Simulation summary

| formula | case | theory | remark | quadrupole coupling C_Q of ¹⁷O [MHz] |
|---|---|---|---|---|
| amorphous InGaZnO4 (cooled at 3 K/ps) | O atom (bonded to 1 In, 1 Ga and 1 Zn; 2.94 Å from the defect) at an O vacancy (charge 0; the missing O was bonded to 2 Ga and 1 Zn; nearest metals Zn at 1.4 Å, Ga at 1.6 Å, Ga at 2.6 Å, Ga at 3.2 Å and Zn at 3.5 Å) | LAK on r2SCAN geometries | such values missed their lab check; a learned potential made the glass; the sign means little, as η is near 1 | -4.33 |